Simulation summary

formula & system & theory & remark & E$_{m}$ (long-range, from the deepest site), q = +2 [eV] \\
\hline
vacant O site in low-density amorphous InGaZnO$_{4}$ (mass density 5.53 g/cm³) & realization no. 8 of the 168-atom cell & DD-PBE0 & a learned potential made the glass; not checked against measurements & 1.25 \\